Computed values

compound; space group; case; method; remark; result
ZrCrGe; P-62m; (10-10) surface, 11.7 Å film; PBEsol; -; "average DOS within approximately ±0.2 eV of the Fermi level 0.711 states/eV per atom; spin polarisation in the vicinity of the Fermi level 6.68 %; maximum local spin moment 2.470 Bohr magnetons"
Rh4Al9In3; P1; -; PBEsol; -; average volume per atom 16.8 Å³/atom
MgHfO3; R-3; (10-11) face, 13.1-Å-thick slab; HSEsol; -; IP 7.39 eV
TiNi4Au; F-43m; -; HSE06; -; average DOS within approximately ±0.4 eV of the Fermi level 0.454 states/eV per atom
LaIrGe; P213; (001) face, 12.9-Å-thick slab; r2SCAN; -; surface formation energy 1.32 J/m^2
CoGa2Al6; P31m; neutral Ga vacancy, 54-atom cell, from the pure elements; PBEsol; doubtful; E_f 1.57 eV
Pd6NiAu2Sn6; P3m1; -; PBEsol+DMFT; -; "maximum long-time d-shell magnetic moment in the paramagnetic phase 0.120 Bohr magnetons; max. instantaneous d moment 0.993 Bohr magnetons"
LaYSc6; P-6m2; Zr-on-Sc substitution (ZrSc) (site 2 of 2), x_Zr = 8.33%; LDA; -; average DOS within approximately ±0.4 eV of the Fermi level 1.708 states/eV per atom
Sr2NbO4; I4/mmm; neutral missing O atom (VO) (next to 1 Nb), 35-atom cell, μ_i = μ_i(pure element); r2SCAN; -; E_f 6.06 eV
BaAg2HfSe4; I222; -; PET-MAD-S 1.6 (machine-learned potential); -; "Hill-averaged shear modulus G_H 11.43 GPa; VRH-averaged elastic modulus E 30.94 GPa; Hill-averaged Poisson ratio 0.353; speed of sound (longitudinal, polycrystalline) 2.839 km/s; aggregate shear-wave velocity V_S 1.353 km/s; Debye temperature from elastic constants 148.9 K"
TiSnS4; Imma; -; LDA; -; calculated E_gap 0.00 eV
Sr2FeO3F; I4mm; -; PBEsol+DMFT; -; "maximum long-time d-shell magnetic moment in the paramagnetic phase 4.644 Bohr magnetons; max. instantaneous d moment 4.676 Bohr magnetons"
WZ InP; -; Ni-on-In substitution (NiIn), 1 out of 18; LDA; doubtful; "net spin magnetization integrated over the cell 1 Bohr magnetons; maximum local spin moment 0.441 Bohr magnetons"
Sr2Pt3PdSi4; P-4m2; neutral antisite Sr on the Pt sublattice (SrPt) (4-fold site), supercell of 30 atoms; r2SCAN; -; "mean outward NN displacement Δr around the defect 0.370 Å; maximum change in position of a host atom 0.370 Å"
TaAl7; Fm-3m; -; HSEsol; -; average DOS within approximately ±0.4 eV of the Fermi level 0.522 states/eV per atom
Pd2CuIn; I4/mmm; (100) face, 8.1-Å-thick slab; optB88-vdW; doubtful: it includes the strain energy of another functional's geometry; surface formation energy 1.40 J/m^2